Computed values

r2SCAN+rVV10 run on LiBiO3 (R-3, #148) finished: formation energy from the elements = -1.35 eV atom⁻¹
HSE run on GeTe3O8 (Ia-3, #206) finished: formation energy from the elements = -1.10 eV atom⁻¹
r²SCAN run on Cu3Al2Te5 (Cmc21) finished: formation energy from the elements = -0.34 eV atom⁻¹
r2SCAN+rVV10 run on Tl6W2TeO18 (P42/mnm, #136) finished: formation energy from the elements = -1.28 eV atom⁻¹
r²SCAN run on Sr2Zr3N5 (P63/mmc, #194) finished: formation energy from the elements = -1.58 eV atom⁻¹
r2SCAN+rVV10 run on CdIn2GeP4 (I-4, #82) finished: formation energy from the elements = -0.23 eV atom⁻¹
r2SCAN+rVV10 run on Ta10Se5S14 (R3, #146) finished: formation energy from the elements = -1.16 eV atom⁻¹
r2SCAN+rVV10 run on KMgSn (P4/nmm), no spin finished: formation energy from the elements = -0.26 eV atom⁻¹
r2SCAN+rVV10 run on MgZn3Ga2Sb2N8 (P1) finished: formation energy from the elements = -0.31 eV atom⁻¹
r²SCAN run on Tl2CdO2 (R-3m) finished: formation energy from the elements = -0.89 eV atom⁻¹
r²SCAN run on ZrReN3 (Cmcm, #63) finished: formation energy from the elements = -0.80 eV atom⁻¹
r²SCAN run on Lu8Si4O19(O2) (P1, #1) finished: formation energy from the elements = -3.47 eV atom⁻¹
r²SCAN run on Sc5MgCu4 (P4/m, #83) finished: formation energy from the elements = -0.21 eV atom⁻¹
r²SCAN run on KSr7Ir4Ta4O24 (P1, #1) finished: formation energy from the elements = -2.61 eV atom⁻¹
GGA-PBEsol run on Ti39S40 (Cm) finished: formation energy from the elements = -1.62 eV atom⁻¹
r²SCAN run on LaSi (Cmcm, #63) finished: formation energy from the elements = -0.81 eV atom⁻¹ [measured: LaSi (Pnma): formation enthalpy -130 kJ/mol (298 K)]
r2SCAN+rVV10 run on Pb7LaGdTh7Cl48 (P1, #1) finished: formation energy from the elements = -2.16 eV atom⁻¹
HSE run on Mg3MoN4 (I-43m, #217) finished: formation energy from the elements = -0.72 eV atom⁻¹
r²SCAN run on Ba24InSb7(BO3)8 (P-3m1) finished: formation energy from the elements = -2.49 eV atom⁻¹
r²SCAN run on Ce3SbN (P63/mmc, #194) finished: formation energy from the elements = -1.21 eV atom⁻¹
GGA-PBEsol run on Ca3Ir8Ge4As4 (P4/mmm, #123) finished: formation energy from the elements = -0.51 eV atom⁻¹
r2SCAN+rVV10 run on Ga4Sb3As (P3m1) finished: formation energy from the elements = -0.22 eV atom⁻¹
GGA-PBEsol run on InNbO3 (P2/c, #13) finished: formation energy from the elements = -2.08 eV atom⁻¹
r²SCAN run on Hf3SnO8 (P-1, #2) finished: formation energy from the elements = -3.30 eV atom⁻¹
r²SCAN run on ZrFe4P12 (Im-3, #204) finished: formation energy from the elements = -0.46 eV atom⁻¹
r2SCAN+rVV10 run on PaOI3 (C2/m, #12) finished: formation energy from the elements = -1.89 eV atom⁻¹
r²SCAN run on Y2MgNiO6 (P21/c, #14) finished: formation energy from the elements = -2.85 eV atom⁻¹
r2SCAN+rVV10 run on InVI3 (Cmcm, #63) finished: formation energy from the elements = -0.68 eV atom⁻¹
B3LYP run on Sr15Cu32ScO31N (Pmm2, #25) finished: formation energy from the elements = -1.59 eV atom⁻¹
r2SCAN+U+rVV10 run on Co(PO2Cl2)Cl·H2O (P21/c, #14) finished: formation energy from the elements = -1.34 eV atom⁻¹
r²SCAN run on Co5Si (P63/mmc) finished: formation energy from the elements = -0.09 eV atom⁻¹
r²SCAN run on HfAu2 (I4/mmm, #139) finished: formation energy from the elements = -0.60 eV atom⁻¹